[PBEsol ΔSCF on r²SCAN+rVV10 geometries] bare Mo(110), surface Mo atom (bonded to H and 10 Mo, and to C of the adsorbate; level with the adsorbate-free surface's top heavy atom; one of 2 alike) beside the adsorbed product of the step Pt(MeCp)Me3 → Pt(MeCp)Me2* + Me*, coverage 0.89 per nm² (remark: its lab check passed, but had no case like this; the product may have lower forms): Mo 3d5/2 binding energy (referenced to the Fermi level, calibrated to one measured line) = 227.76 eV, EB(Mo 3d5/2) − EB(substrate Mo 3d5/2) = -0.14 eV